Computed values

Task: estimate the r2SCAN with spin-orbit coupling, self-consistent result for Ta₃MnFe₂ (#123).
Answer: self-consistent anisotropy constant K in r2SCAN 3.18 MJ/m³ and self-consistent anisotropy energy per magnetic atom in r2SCAN 0.850 meV

Q: What does r²SCAN give for BaAgZnP₂ (#119)?
A: The density is 5.68 g/cm³, the cohesive energy is 3.22 eV/atom and the states at Fermi level is 0.40 per eV per atom.

Q: What does r²SCAN give for Sm₂Zn₆As₇ (#156)?
A: The volume is 22.2 Å³/atom.

Task: estimate the r²SCAN result for BaPt₂Ag₃ (#191).
Answer: net magnetic moment 0.00 μB/atom